1. 4H-SiC(0001), with one H on each top Si atom, after adsorbing 2.0 HF per nm², 0.98 nm² cell: r²SCAN+rVV10 (remark: a rebuilt layer, which a real surface needn't reach; on the hexagonally stacked one of this polytype's two terraces) mean Bader charge before modification of surface C bonded to 1 H of the added atoms -2.89 e, mean net atomic charge (Bader) after modification, surface C with 1 added H neighbors -2.19 e, mean C–Si back-bond length before modification, for back bonds that stay intact, surface C bonded to 1 of the added H 1.883 Å, mean interatomic distance along intact C–Si back bonds in the modified surface, for surface C binding 1 added H 1.867 Å
2. oxygen-vacancy–nitrogen complex near the interface of an amorphous HfO2 film on amorphous InGa3Zn2O8, within non-crystalline InGa3Zn2O8, 2.5 Å from interface no. 1: hybrid DFT (HSE06) (remark: one site in one model; this method missed its lab check) a_iso (14N, atom with the most spin, q = 0) 34.2 MHz